Computed values

## Ge(C₂H₃O₂)₂(OH)₄²⁻ (aq), octahedral, singlet, ligand bound by 2 carboxyl O; ligand, in any protonation state: acetate
B3LYP-D4/C-PCM with no outer waters results
Ge–O(carboxyl) bond length: 2.099 Å
shortest distance from Ge to a coordinated hydroxide oxygen: 1.844 Å
maximum Ge–OH bond distance: 1.871 Å